Simulation summary

1. monoclinic cesium silver iodide (Cs3Ag2I) (space group C2/c, monoclinic): r2SCAN+D3(BJ) (remark: doubtful: it includes the strain energy of another functional's geometry) formation energy from the elements -0.49 eV/atom
2. monoclinic In3Bi3SeS7 (space group Cm, monoclinic): PET-OMAD-S (machine-learned potential) formation energy from the elements -0.41 eV/atom
3. Li4NpO5 (space group I4/m): HSE06 hybrid DFT (remark: doubtful) calculated widest gap in the density of states around E_F 3.925 eV
4. rhombohedral calcium lanthanum zirconium oxide (CaLa2ZrO6) (space group R-3, rhombohedral), (10-10) facet, 3.4 Å thick film: r2SCAN+D3(BJ)-ATM electron affinity (EA) 1.38 eV
5. monoclinic Ta8Nb3 intermetallic (space group C2/m, monoclinic), (001) facet, 10.9 Å thick film: DFT (PBEsol) workfunction 3.84 eV
6. orthorhombic calcium tin selenide (Ca2SnSe4) (space group Pbam, orthorhombic): HSE06 hybrid DFT a 7.450 Å, lattice parameter b 11.89 Å, c-axis lattice parameter 4.144 Å, density ρ 4.655 g/cm³, mean nearest-neighbor separation 2.757 Å, shortest interatomic distance 2.616 Å
7. monoclinic zinc vanadium oxide (Zn2V3O8) (space group C2/m, monoclinic), niobium replacing vanadium (Nb_V) (site 1 of 2), substituted fraction x = 1/6: HSE06 hybrid DFT calculated widest gap in the density of states around E_F 1.960 eV, calculated gap between the highest occupied and lowest unoccupied levels 1.960 eV, total magnetization of the cell 2 μ_B, largest local magnetic moment (spin contribution) 1.615 μ_B
8. hexagonal cobalt tungsten phosphide (CoWP2) (space group P63/mmc, hexagonal): optB86b-vdW (remark: doubtful) electronic density of states near the Fermi level (within about 0.2 eV) 0.433 states/eV per atom